First-principles data

r2SCAN+SOC gives Mo3Ta3W2 (Immm) (remark: doubtful: it includes the strain energy of another functional's geometry) an energy of formation of -0.18 eV/atom.
HSE06 gives the (001) surface of V3Ru (Cmcm) (4.2 Å film) a theoretical band gap of 0.00 eV.
HSE06 gives a neutral missing Te atom (v(Te)) (site 3 of 4) in Ge3Se2Sn3Te4 (P1) (24 atoms per supercell, pure elements as reference) (remark: doubtful: it includes the strain energy of another functional's geometry) a defect formation energy of 2.07 eV.
MACE-MPA-0 (machine-learned potential) gives N2OZr8 (C2/m) a volume of 17.6 Å³/atom.
r2SCAN gives the (001) surface of VNiGe (Pnma) (3.5 Å film) a surface energy of 1.90 J/m2.
PET-OMat-S (machine-learned potential) predicts that Nb5PdRu6 (Immm) (remark: without LO-TO splitting) has a top optical phonon of 236 cm-1.
SOGGA predicts that Br4HgPb2 (C2/m) (remark: doubtful: it includes the strain energy of another functional's geometry) has an energy of formation of -0.79 eV/atom.
LDA predicts that Ag incorporated on the Cd sublattice (Ag(Cd)) in AsCdGeP (Cc) (25% Ag-doped) has a theoretical gap between filled and empty levels of 0.000 eV.
HSE06+D3(BJ) predicts that Na incorporated on the Sb sublattice (Na(Sb)) (5-fold site) in AsS2Sb2 (C2/m) (1/12 substitution) has a theoretical widest gap near the Fermi level of 0.279 eV and a theoretical gap between filled and empty levels of 0.000 eV.
mBJ predicts that Se incorporated on the S sublattice (Se(S)) (next to 4 Cd) in BeCd4S5 (I-4) (1/15 substitution) has a theoretical widest gap near the Fermi level of 2.870 eV and a theoretical gap between filled and empty levels of 2.870 eV.
LAK predicts that neutral H at an interstitial site (H(i)) in BPt2 (Fddd) (simulation box of 24 atoms) has a density of states within about 0.4 eV of the Fermi level of 0.253 states/eV per atom.
HSE12s gives strontium pyrophosphate (Sr2P2O7) (C2/m) (remark: doubtful) a hole mass (harmonic mean over directions) of 2.738 m_e.